DFT results

Crystal	Space group	Functional	Result
Pt₅SSe₅Te₄	P3m1	r²SCAN+rVV10	computed energy gap 0.00 eV
ordered In₀.₂₅Ga₀.₇₅P	R3m	DFT (LDA)	average electron effective mass 0.11 m_0